Within r²SCAN + Landauer transport, the hcp Ru(0001) / C11b Re2Al(103) junction (bottom-to-top order, commensurate at 18:6 surface unit cells, ≤2.8% strain, close-packed directions aligned) (remark: this method missed its lab check on sharp joins of pure metals; an idealized interface; it has moments that may be an artifact; a lower structure may exist) is found to have a specific resistance (resistance × area) of 1.54 fΩ m², a mean reflection coefficient for electrons arriving from the bottom Ru layer of 77.4 %, a ⟨R⟩ from the top Re2Al side of 38.7 % and an areal Landauer conductance of 0.3775 ×10¹⁵ S/m².